Computed values

r2SCAN+rVV10 gives a tetragonal P4mm BaTiO₃(001) slab between two Ru-terminated RuAl(001) contacts held at the same potential (16 cation planes thick, ending in TiO2 below and BaO above, CsCl-type RuAl strained to fit the film, abrupt single-domain model, polarized toward the top interface, at the interface that the polarization points away from) (remark: not checked against measurements; the electrode is strained by up to 5.9%) a distance between the film's outermost cation plane and the first electrode plane of 2.10 Å, a corrugation of the electrode plane nearest the film of 0.00 Å, a total Bader charge in the interface-side half of the electrode slab of 1.60 e/nm², an avg. Bader charge, outermost film O of -1.19 e and a maximum height of the film's O atoms above its outermost cation plane of 0.04 Å. CCSD(T)//ωB97X-D3(BJ) gives dissociative electron attachment to gas-phase ZnCl₂(C₂H₄) giving ZnCl(C₂H₄)⁻ (a weakly bound complex of fragments) + Cl (remark: not checked against measurements) a thermodynamic threshold energy at 0 K of 2.51 eV. HSE06 on r2SCAN geometries gives a Ga atom (bonded to 4 O; 3.76 Å from the defect) at an O vacancy (charge 0; the missing O was bonded to 1 In and 2 Ga; nearest metals Ga at 1.7 Å, In at 1.9 Å, Ga at 2.4 Å, In at 3.3 Å and Ga at 3.4 Å) in non-crystalline InGaZnO₄ formed by cooling at 3 kelvin per picosecond (remark: such values missed their lab check; a learned potential made the glass) a gallium-71 quadrupolar coupling C_Q of -20.1 MHz. HSE06 ΔSCF on r2SCAN geometries predicts that the metal atom (of those within 4 Å) whose 1s level changes most at an O vacancy (charge +2) in amorphous In-Ga-Zn oxide (In:Ga:Zn = 3:1:1) (remark: not checked against measurements; a learned potential made the glass; some sites include a lasting rearrangement of the glass) has a Zn 2p binding energy shift scatter (1σ, 5 sites where the selected atom is Zn) of 0.25 eV. PBE0-D3(BJ) gives the gas-phase reaction SbH2(NHtBu) → SbH + tBuNH2 (remark: not checked against measurements; the products need a change of spin) an enthalpy of activation at 298 K (one step) of 166.0 kJ mol⁻¹ and a one-step activation entropy at 298 K and 1 bar of 0 J/(mol K). r2SCAN+rVV10 gives Si-doped tetragonal ZrO₂ (P42/nmc) with 12.5% of the cation sites substituted (stress-free, one quasi-random Zr28Si4O64 cell) (remark: this method missed its lab check; the monoclinic phase is strongly distorted; a more distorted form of the stress-free monoclinic phase is lower; the tetragonal cell is distorted, and is tetragonal only on average) an energy above the monoclinic phase of -73.7 meV per formula unit. r2SCAN+rVV10 predicts that MoOF4 adsorbed on a full inhibitor layer of acetic acid (bound by AcOH + NH2* → C2H3O2* + NH3; 4.3 per nm²), less one molecule per cell, on amorphous Si3N4 with 4.3 NH2 and 4.3 NH per nm² (1.16 nm² cell) (remark: one patch of a glass that a learned potential made; the slab has a lower form) has a minimum interatomic distance between F of the adsorbed molecule and H of the substrate surface of 2.03 Å, a nearest-neighbor distance from the molecule's Mo to inhibitor O of 2.27 Å, a height of the precursor's Mo relative to the undisturbed layer's topmost non-H atom of 0.3 Å and a net Bader charge on the adsorbed molecule of -0.10 e. DFT (r2SCAN) predicts that a Ga atom (bonded to 5 O; to 4 O without the defect; 3.70 Å from the defect) at an O vacancy (charge +2; the missing O was bonded to 1 In and 2 Ga; nearest metals Ga at 1.7 Å, Ga at 2.1 Å, In at 2.8 Å, Zn at 3.0 Å and Ga at 3.4 Å) in amorphous indium gallium zinc oxide with an atomic ratio of In:Ga:Zn = 1:4:1 (remark: such values missed their lab check; a learned potential made the glass) has a gallium-71 quadrupolar coupling C_Q of -8.8 MHz and an asymmetry ηQ of the quadrupole coupling tensor of 0.52. PBEsol on r2SCAN+rVV10 geometries predicts that Al in place of Hf paired with a vacancy of O at the 180° domain wall on (010) in polar orthorhombic (Pca21) HfO2 (with the tetragonal pattern reversed and the polar layers in register, which is locally Pbca, charge +1, defect at (0, 0, 0) and (0.25, -0.25, -0.25) of the non-polar parent's cell, 3-fold O site, one defect per 53 Å² of wall) (remark: not checked against measurements; uncorrected for its images' field, which can attract the wall) has a defect–domain-wall binding energy (positive = attractive) of -0.016 eV and an abs(ΔE) between the two domains of 0.272 eV. rev-vdW-DF2 predicts that the reaction AlH(CH3)2Cl* → AlH(CH3)2* + Cl* on Al-terminated RuAl(100) has a length of the breaking Al-Cl bond in the transition state of 3.47 Å, a modulus of the imaginary harmonic frequency of the transition structure on a rigid slab of 19 1/cm, a q_Bader(ads) at the TS of -1.17 e and a ZPVE correction to the forward barrier height of 0.00 eV. harmonic transition-state theory on r2SCAN+rVV10//rev-vdW-DF2 predicts that the decomposition Rh(CH₂CHCH₂)₃* → Rh(CH₂CHCH₂)₂(CH₂CCH₂)* + H* over MnP-structured RhSi (011), Si termination, axes b < a < c (remark: the same calculation in rev-vdW-DF2 missed its lab check on barriers) has a base-10 logarithm of the forward reaction rate constant in s⁻¹ at 200 °C of 5.8, a base-10 logarithm of the forward reaction rate constant in s⁻¹ at 300 °C of 7.1, a base-10 logarithm of the forward reaction rate constant in s⁻¹ at 400 °C of 8.1, a log10 of the backward rate constant in site⁻¹ s⁻¹ at 300 °C and unit coverages of -4.9 and a reactive sticking coefficient at 300 °C (log10) of 0.0. HSE06//r2SCAN+rVV10 gives the removal of one surface atom as H2O(g) on hydroxylated rutile SnO2(110), with 4.7 terminal OH and 4.7 bridging OH per nm², after adsorbing 1.6 HF per nm² (1.29 nm² cell) (remark: not checked against measurements; an upper bound; sensitive to the slab's thickness) an energy of removal at the most favourable site found, using surface ligands where any are needed of 0.69 eV. ωB97M-V//ωB97X-D3(BJ) gives the gas-phase dissociation Si(NMe2)3 → Si(NMe2)2 + NMe2 (remark: not checked against measurements) a 0 K bond dissociation energy of 1.88 eV. LDA on r2SCAN+rVV10 geometries gives a wurtzite-type Al₀.₆₇Sc₀.₃₃N(0001) capacitor with C-terminated TaC(111) electrodes at zero bias (8 cation planes thick, ordered alloy with zigzag chains of the rarer cation, rock-salt TaC strained to fit the film, abrupt single-domain model) (remark: the same calculation in HSE06 missed its lab check) an n-type SBH (polarization away from the interface) of 1.42 eV, a φBn at the interface where P points from the film into the electrode of 1.77 eV, a p-type SBH (polarization away from the interface) of 1.41 eV and a hole SBH at the interface on the head side of the polarization vector of 1.07 eV. r2SCAN on r2SCAN+rVV10 geometries predicts that a C atom (bonded to N and 2 C; C-N 1.35 Å, C-C 1.39 to 1.41 Å) of intact adsorbed benzotriazole on 0.25 ML O(fcc)/Ir(111)-(2×2) (coverage 0.98 per nm²) has a C Bader charge (ground state) of 0.34 e, a Q_Bader of C (final state, incl. core-hole charge) of -0.80 e and a ΔN_Bader of the adsorbate (core-hole state minus ground state, overestimates charge transfer) of 0.67. TASK on r2SCAN geometries predicts that Sb-doped 4H-SiC (P6₃mc, 1.0×10²¹ cm⁻³, 2.08% of C sites substituted) (periodic array of neutral dopants, site beside 4 Si (hexagonal), at the undoped r2SCAN lattice, site symmetry 3m, no spin-orbit coupling) (remark: not checked against measurements; another form is close in energy, and other methods may prefer it) has a doping-induced shift of the lowest level of the split conduction band edge of -0.566 eV, a Bloch spectral weight of the lowest-lying level of the split CB edge of 24 %, a ΔE of the second-lowest split CBM level (doped minus undoped) of -0.069 eV, an unfolding weight of the second CBM sublevel in order of increasing energy of 8 %, an energy shift upon doping of the third-lowest level of the split conduction band minimum of 0.015 eV and a spectral weight of the third-lowest level into which the conduction band edge splits of 65 %.